a-InGaZnO (In:Ga:Zn = 2:2:1) with one O atom replaced by F, site-averaged by r²SCAN (remark: a learned potential made the glass; not checked against measurements; a lower hop is often missed; one hop doesn't show how mobile it is) => lowest energy barrier for one F jump between sites at charge state +1 1.61 eV